CaMnHf2N4 (Cmcm) was studied in r2SCAN, where its cell volume per atom equals 12.6 Å³/atom.

Ca3MnO4 (C2/m) was studied in r2SCAN+U shifted to the HSE06 gap, where its direct-transition absorption onset at α = 1 × 10⁴ cm⁻¹ equals 4.92 eV, its calculated blueshift of the absorption onset from the bandgap equals 0.49 eV, its direct-transition absorption onset at α = 10 × 10⁴ cm⁻¹ equals 6.00 eV, its direct absorption coefficient at 589 nm equals 0.00 per μm and its limiting efficiency of a 0.5-micrometre-thick solar cell based on the direct absorption spectrum equals 0.0 %.

Mo2Zn2Al7 (C2/m) was studied in r2SCAN, where its Mo 4d PDOS per atom integrated over occupied states equals 5.9, its molybdenum 4d band centre (filled states only, Fermi level at zero) equals -2.51 eV, its Zn 3d PDOS per atom integrated over occupied states equals 9.9, its zinc 3d band centre (filled states only, Fermi level at zero) equals -8.15 eV, its Al 3p PDOS per atom integrated over occupied states equals 2.2 and its aluminum 3p band centre (filled states only, Fermi level at zero) equals -4.17 eV.

rhombohedral LaOF (R-3m) was studied in r2SCAN, where its mh (∥ ab) equals 1.5 m_e.

Ni3Mn(PO4)4 (Pm) was studied in HSE06, where its maximum absolute site-projected moment within Mn spheres equals 2.72 Bohr magnetons, its maximum absolute site-projected moment within Ni spheres equals 1.66 Bohr magnetons and its maximum absolute site-projected moment within O spheres equals 0.10 Bohr magnetons.

Sr2MnSnCl8 (P2/m) was studied in r2SCAN+U+rVV10, where its magnetic moment per atom equals 0.00 μB/atom.

B4 MgS was studied in r2SCAN, where its mh (∥ ab) equals 3.3 m_e and its mh* (∥ c) equals 0.59 m_e.

Within r2SCAN+rVV10, KInBr3 (P-3) is found to have a formation energy of -1.38 eV/atom.

Within r2SCAN, Na2W4O13 (C2/m) is found to have a W 5d PDOS per atom integrated over occupied states of 3.0, an occupied W 5d band center relative to the valence band maximum of -4.46 eV, an O 2p PDOS per atom integrated over occupied states of 4.8 and an occupied O 2p band center relative to the valence band maximum of -2.75 eV.

Within r2SCAN, monoclinic double perovskite Sr2InNbO6 is found to have an electron effective mass of 1.80 m_e.

Within r2SCAN+rVV10, C6H7Br2NO (P2_1/c) is found to have an effective mass of electrons along the crystallographic b axis of 1.5 m_e, an effective mass mn* for electrons 3° away from the c axis of 4.0 m_e and an electron effective mass at 3° from the normal to the bc plane of 26 m_e.

Within r2SCAN, SrMg22Zn6 (Fm-3m) is found to have a spectral reflectance R(λ) at 450 nm of 81 %, a spectral reflectance R(λ) at 550 nm of 81 %, a spectral reflectance R(λ) at 633 nm of 80 % and a spectral reflectance R(λ) at 650 nm of 80 %.

Within r2SCAN+U, MnGe2F6 (P2_1/c) is found to have a hole effective mass along b of 3.8 m_e and a hole effective mass along the a axis of 3.9 m_e.

Pt3I8 (P4_12_12) was studied in r2SCAN+rVV10, where its average Bader volume per Pt atom equals 20.2 Å^3 and its average Bader volume per I atom equals 38.0 Å^3.

RbBi2Br7 (P-1) was studied in r2SCAN+rVV10, where its compression modulus equals 16 GPa.

Within r2SCAN, YPTe (Pnma) is found to have a Vzz at the Y nucleus of -1.18 ×10²¹ V/m², an EFG asymmetry parameter η at the Y site of 0.67, a Vzz at the P nucleus of -11.9 ×10²¹ V/m², an EFG asymmetry parameter η at the P site of 0.55, a Vzz at the Te nucleus of 6.96 ×10²¹ V/m² and an EFG asymmetry parameter η at the Te site of 0.40.

Within r2SCAN, LiBiIn2O6 (R3) is found to have an electron DOS effective mass of 0.26 m_e, a CB effective density of states at 300 K of 3.4e+18 per cm³, an energy difference between the first and second conduction bands of 3.68 eV, an effective mass of a hole (m*h) of 4.3 m_e, a hole DOS mass mdh of 15 m_e and a valence band effective density of states Nv at 300 K of 1.5e+21 per cm³.

double perovskite Cs2NaScCl6 (Fm-3m) was studied in r2SCAN+rVV10, where its average Bader volume per Cs atom equals 36.6 Å^3, its average Bader volume per Na atom equals 8.7 Å^3, its average Bader volume per Sc atom equals 9.5 Å^3 and its average Bader volume per Cl atom equals 31.7 Å^3.

Within r2SCAN, Sr3Ga3Ge2 (Cmcm) is found to have a rigidity modulus of 32.0 GPa, a Young's modulus E of 77.5 GPa, a Poisson's ratio of 0.21, a density of 4.87 g cm⁻³, an inverse volume compressibility of 44.4 GPa and an A^U of 0.17.

Within r2SCAN, Ba2TiVS6 (C2/m) is found to have a magnetic moment per atom of 0.10 μB/atom.

In experiments on CdP4 (P21/c), the optical gap is 1.0 eV (monoclinic, polycrystal, 300 K, optical absorption edge). Within HSE06, CdP4 (P2_1/c) is found to have a calculated band gap of 1.03 eV.

Ti2NiIr2CuGa2 (P-4m2) was studied in r2SCAN, where its formation energy equals -0.63 eV/atom.

PbSn3Br8 (R-3m) was studied in r2SCAN+rVV10, where its average Bader volume per Pb atom equals 25.1 Å^3, its average Bader volume per Sn atom equals 23.6 Å^3 and its average Bader volume per Br atom equals 38.7 Å^3.

Within r2SCAN, Sr2MgAl3Ge4 (P-4m2) is found to have a DOS at the Fermi level of 0.27 per eV per atom.